* Cu3AsSe4 [P-43m], Sb substituting for As, 1 in 8: DFT (r2SCAN) DOS near EF (about ±0.4 eV) 0.405 states/eV per atom